Crystal & Space group & Functional & Average volume per atom [Å³ per atom] \\
\hline
orthorhombic NbW & Cmmm & PET-OMat-S (machine-learned potential) & 17 \\